Calculated properties

According to r²SCAN, an O atom (bonded to 3 In; 3.51 Å from the defect) at an O vacancy (charge 0; the missing O was bonded to 4 In; nearest metals In at 1.7 Å, In at 2.2 Å, In at 2.3 Å, In at 2.6 Å and In at 3.8 Å) in amorphous form of In2O3 (remark: such values missed their lab check; a learned potential made the glass; it may ionize in a larger cell; includes a lasting rearrangement of the glass) has a nuclear quadrupole coupling constant C_Q of ¹⁷O of 2.85 MHz and an electric field gradient asymmetry parameter of 0.85.
According to LAK on r2SCAN geometries, an O atom (bonded to 1 In and 2 Ga; 3.16 Å from the defect) at interstitial H (charge +1; as a hydroxyl; nearest metals Ga at 2.4 Å, Ga at 2.5 Å, Ga at 2.9 Å, In at 3.0 Å and Ga at 3.1 Å) in amorphous indium-gallium oxide (1:5 In:Ga) (remark: such values missed their lab check; a learned potential made the glass; includes a lasting rearrangement of the glass) has a nuclear quadrupole coupling constant C_Q of ¹⁷O of 4.37 MHz.
At the r²SCAN level, an O atom (neighbours Ga at 1.82 Å (which has 4 O), Ga at 1.83 Å (4 O), Ga at 2.18 Å (5 O); 2.43 Å from the defect) at an O vacancy (charge +2; the missing O was bonded to 3 Ga; nearest metals Ga at 1.9 Å, Ga at 2.1 Å, Ga at 2.4 Å, Ga at 3.5 Å and Ga at 3.5 Å) in amorphous form of Ga2O3 (remark: such values missed their lab check; a learned potential made the glass) shows a nuclear quadrupole coupling constant C_Q of ¹⁷O of 6.85 MHz and an electric field gradient asymmetry parameter of 0.07.
At the LAK on r2SCAN geometries level, an O atom (neighbours Zn at 2.03 Å (which has 3 O), In at 2.15 Å (5 O), Zn at 2.16 Å (4 O), In at 2.26 Å (5 O); 2.55 Å from the defect) at an O vacancy holding one H (charge -1; as H on metal; the missing O was bonded to 1 In and 3 Zn; nearest metals Zn at 1.7 Å, Zn at 1.9 Å, In at 2.0 Å, Zn at 2.1 Å and Zn at 3.3 Å) in amorphous In-Ga-Zn-O (In:Ga:Zn = 3:1:2) (remark: such values missed their lab check; a learned potential made the glass; it may ionize in a larger cell; metals trap two of the electrons, and in HSE06 such forms are almost never as stable as charge +1) shows a nuclear quadrupole coupling constant C_Q of ¹⁷O of 4.48 MHz and an electric field gradient asymmetry parameter of 0.23.
At the r²SCAN level, an O atom (bonded to 1 In and 3 Zn; 3.24 Å from the defect) at interstitial H (charge -1; as H on metal; nearest metals Zn at 1.8 Å, In at 2.0 Å, Zn at 2.8 Å, Zn at 3.0 Å and In at 3.0 Å) in amorphous indium-zinc oxide (1:2 In:Zn) (remark: such values missed their lab check; a learned potential made the glass; usually not the lowest form at this charge) shows a nuclear quadrupole coupling constant C_Q of ¹⁷O of -1.77 MHz and an electric field gradient asymmetry parameter of 0.29.
At the r²SCAN level, an O atom (bonded to 4 In; to 3 In without the defect; 3.75 Å from the defect) at interstitial H (charge -1; as a hydroxyl; nearest metals In at 2.6 Å, In at 2.6 Å, In at 2.6 Å, Ga at 2.7 Å and Zn at 2.9 Å) in amorphous In-Ga-Zn-O (In:Ga:Zn = 5:1:6) (remark: such values missed their lab check; a learned potential made the glass; it may ionize in a larger cell; metals trap two of the electrons, and in HSE06 such forms are almost never as stable as charge +1; includes a lasting rearrangement of the glass) shows a nuclear quadrupole coupling constant C_Q of ¹⁷O of 2.75 MHz and an electric field gradient asymmetry parameter of 0.68.
According to r²SCAN, an O atom (bonded to 2 In and 2 Zn; 3.18 Å from the defect) at an O vacancy holding two H (charge +2; as one H on metal and a hydroxyl; the missing O was bonded to 2 In and 2 Zn; nearest metals Zn at 2.2 Å, In at 2.2 Å, Zn at 2.3 Å, In at 2.6 Å and In at 2.9 Å) in amorphous In-Zn oxide (In:Zn = 2:1) (remark: such values missed their lab check; a learned potential made the glass; includes a lasting rearrangement of the glass) has a nuclear quadrupole coupling constant C_Q of ¹⁷O of 1.44 MHz and an electric field gradient asymmetry parameter of 0.66.
According to HSE06 on r2SCAN geometries, an O atom (bonded to 1 Ga and 2 Zn; 2.79 Å from the defect) at an O vacancy holding one H (charge -1; as H on metal; the missing O was bonded to 2 Ga and 2 Zn; nearest metals Ga at 1.7 Å, Zn at 2.1 Å, Ga at 2.3 Å, Zn at 2.4 Å and Zn at 2.8 Å) in amorphous Ga-Zn oxide (Ga:Zn = 1:1) (remark: such values missed their lab check; a learned potential made the glass; it may ionize in a larger cell; metals trap two of the electrons) has a nuclear quadrupole coupling constant C_Q of ¹⁷O of 5.22 MHz.
At the LAK on r2SCAN geometries level, an O atom (bonded to 1 In, 1 Ga and 1 Zn; 3.33 Å from the defect) at an O vacancy holding two H (charge +2; as one H on metal and a hydroxyl; the missing O was bonded to 3 In and 1 Zn; nearest metals In at 2.2 Å, In at 2.4 Å, Zn at 2.5 Å, In at 3.1 Å and In at 3.2 Å) in amorphous In-Ga-Zn-O (In:Ga:Zn = 1:3:6) (remark: such values missed their lab check; a learned potential made the glass) shows a nuclear quadrupole coupling constant C_Q of ¹⁷O of 4.71 MHz.
At the r2SCAN with semicore states level, an O atom (bonded to 4 In at 2.03 to 2.58 Å) in amorphous In-Ga-Zn-O (In:Ga:Zn = 4:1:1) (undefected host, quenched structure no. 6) (remark: such values missed their lab check; a learned potential made the glass) shows a nuclear quadrupole coupling constant C_Q of ¹⁷O of 2.14 MHz.
According to HSE06 on r2SCAN geometries, an O atom (bonded to 1 Ga and 3 Zn; 3.55 Å from the defect) at interstitial H (charge +1; as a hydroxyl; nearest metals Zn at 2.4 Å, Ga at 2.7 Å, Zn at 2.8 Å, Ga at 2.8 Å and Zn at 2.9 Å) in amorphous InGaZnO4 of low density (5.53 g/cm³) (remark: such values missed their lab check; a learned potential made the glass; the sign means little, as η is near 1) has a nuclear quadrupole coupling constant C_Q of ¹⁷O of 2.41 MHz.
At the HSE06 on r2SCAN geometries level, an O atom (bonded to 2 In and 2 Zn; 2.57 Å from the defect) at interstitial H (charge -1; as H on metal; nearest metals In at 1.9 Å, In at 2.0 Å, In at 2.6 Å, In at 3.2 Å and In at 3.5 Å) in amorphous indium-zinc oxide (1:1 In:Zn) (remark: such values missed their lab check; a learned potential made the glass; usually not the lowest form at this charge) shows a nuclear quadrupole coupling constant C_Q of ¹⁷O of 2.99 MHz.
According to HSE06 on r2SCAN geometries, an O atom (bonded to 2 Ga and 1 Zn; 3.06 Å from the defect) (the lower in coupling of 2 such) at interstitial H (charge +1; as a hydroxyl; nearest metals Zn at 2.4 Å, Zn at 2.5 Å, Ga at 2.6 Å, Zn at 2.7 Å and Ga at 3.4 Å) in amorphous gallium-zinc oxide (1:2 Ga:Zn) (remark: such values missed their lab check; a learned potential made the glass; includes a lasting rearrangement of the glass) has a nuclear quadrupole coupling constant C_Q of ¹⁷O of 4.39 MHz.
According to LAK on r2SCAN geometries, an O atom (bonded to 2 Ga and 1 Zn; 2.69 Å from the defect) at an O vacancy holding one H (charge -1; as H on metal; the missing O was bonded to 1 In and 2 Ga; nearest metals Ga at 1.7 Å, In at 1.8 Å, Ga at 2.1 Å, Ga at 3.0 Å and Ga at 3.5 Å) in amorphous In-Ga-Zn oxide (In:Ga:Zn = 2:3:1) (remark: such values missed their lab check; a learned potential made the glass; the structure isn't a minimum in HSE06; metals trap two of the electrons, and in HSE06 such forms are almost never as stable as charge +1; includes a lasting rearrangement of the glass) has a nuclear quadrupole coupling constant C_Q of ¹⁷O of 4.62 MHz.
According to HSE06 on r2SCAN geometries, an O atom (neighbours Ga at 2.04 Å (which has 5 O), In at 2.14 Å (5 O), In at 2.26 Å (6 O), In at 2.26 Å (5 O); 2.24 Å from the defect) at an O vacancy (charge +2; the missing O was bonded to 3 In and 1 Ga; nearest metals In at 2.3 Å, In at 2.3 Å, Ga at 2.5 Å, In at 2.9 Å and Ga at 3.6 Å) in amorphous In-Ga oxide (In:Ga = 1:2) (remark: such values missed their lab check; a learned potential made the glass; includes a lasting rearrangement of the glass) has a nuclear quadrupole coupling constant C_Q of ¹⁷O of 1.73 MHz and an electric field gradient asymmetry parameter of 0.55.
At the HSE06 on r2SCAN geometries level, an O atom (bonded to 3 Ga; 3.67 Å from the defect) at an O vacancy (charge 0; the missing O was bonded to 3 Ga; nearest metals Ga at 1.5 Å, Ga at 1.6 Å, Ga at 2.8 Å, Ga at 3.1 Å and Ga at 3.7 Å) in amorphous gallium-zinc oxide (5:1 Ga:Zn) (remark: such values missed their lab check; a learned potential made the glass) shows a nuclear quadrupole coupling constant C_Q of ¹⁷O of 5.09 MHz.
According to LAK on r2SCAN geometries, an O atom (bonded to 1 In and 2 Ga; 2.64 Å from the defect) at an O vacancy holding two H (charge 0; as two H on metals; the missing O was bonded to 2 In, 1 Ga and 1 Zn; nearest metals Zn at 2.1 Å, In at 2.2 Å, Ga at 2.3 Å, In at 2.4 Å and In at 3.3 Å) in amorphous In-Ga-Zn-O (In:Ga:Zn = 1:2:1) (remark: such values missed their lab check; a learned potential made the glass) has a nuclear quadrupole coupling constant C_Q of ¹⁷O of 5.11 MHz.
According to LAK on r2SCAN geometries, an O atom (bonded to 2 In and 1 Zn; 3.11 Å from the defect) at interstitial H (charge -1; as H on metal; nearest metals Zn at 1.6 Å, Ga at 2.9 Å, In at 3.0 Å, Zn at 3.0 Å and In at 3.5 Å) in amorphous In-Ga-Zn-O (In:Ga:Zn = 2:1:2) (remark: such values missed their lab check; a learned potential made the glass; usually not the lowest form at this charge) has a nuclear quadrupole coupling constant C_Q of ¹⁷O of 5.64 MHz.
According to r²SCAN, an O atom (bonded to 3 In and 1 Zn; 2.85 Å from the defect) at an O vacancy holding one H (charge +1; as H on metal; the missing O was bonded to 2 In and 1 Zn; nearest metals Zn at 1.9 Å, In at 2.2 Å, In at 2.5 Å, Zn at 3.2 Å and In at 3.2 Å) in amorphous indium-zinc oxide (5:1 In:Zn) (remark: such values missed their lab check; a learned potential made the glass) has a nuclear quadrupole coupling constant C_Q of ¹⁷O of 1.47 MHz and an electric field gradient asymmetry parameter of 0.55.
According to HSE06 on r2SCAN geometries, an O atom (bonded to 2 In and 2 Ga; 3.85 Å from the defect) at an O vacancy holding two H (charge 0; as two H on metals; the missing O was bonded to 3 In and 1 Ga; nearest metals In at 2.1 Å, Ga at 2.2 Å, In at 2.4 Å, In at 2.4 Å and Ga at 3.7 Å) in amorphous In-Ga-Zn oxide (In:Ga:Zn = 3:2:1) (remark: such values missed their lab check; a learned potential made the glass) has a nuclear quadrupole coupling constant C_Q of ¹⁷O of -1.24 MHz.
At the LAK on r2SCAN geometries level, an O atom (bonded to 3 In and 1 Zn at 2.00 to 2.28 Å) in amorphous In-Ga-Zn oxide (In:Ga:Zn = 2:1:1) (defect-free, quenched sample 8) (remark: such values missed their lab check; a learned potential made the glass) shows a nuclear quadrupole coupling constant C_Q of ¹⁷O of 2.61 MHz.
According to LAK on r2SCAN geometries, an O atom (bonded to 2 Ga and 1 Zn; 3.01 Å from the defect) at an O vacancy (charge +2; the missing O was bonded to 2 Ga and 1 Zn; nearest metals Zn at 1.9 Å, Ga at 2.5 Å, Ga at 2.8 Å, Ga at 2.8 Å and Ga at 3.2 Å) in amorphous gallium-zinc oxide (2:1 Ga:Zn) (remark: such values missed their lab check; a learned potential made the glass) has a nuclear quadrupole coupling constant C_Q of ¹⁷O of 5.34 MHz.
At the LAK on r2SCAN geometries level, an O atom (bonded to 3 Ga; 3.38 Å from the defect) at interstitial H (charge -1; as H on metal; nearest metals Ga at 1.7 Å, Zn at 1.9 Å, Ga at 2.5 Å, Ga at 2.6 Å and Ga at 3.2 Å) in amorphous In-Ga-Zn-O (In:Ga:Zn = 1:4:1) (remark: such values missed their lab check; a learned potential made the glass; usually not the lowest form at this charge) shows a nuclear quadrupole coupling constant C_Q of ¹⁷O of 5.03 MHz.
At the r²SCAN level, an O atom (bonded to 1 In and 2 Zn; 3.90 Å from the defect) at interstitial H (charge +1; as a hydroxyl; nearest metals In at 2.5 Å, In at 2.6 Å, Ga at 2.6 Å, Zn at 2.7 Å and In at 2.7 Å) in amorphous In-Ga-Zn-O (In:Ga:Zn = 2:1:3) (remark: such values missed their lab check; a learned potential made the glass) shows a nuclear quadrupole coupling constant C_Q of ¹⁷O of -3.40 MHz and an electric field gradient asymmetry parameter of 0.76.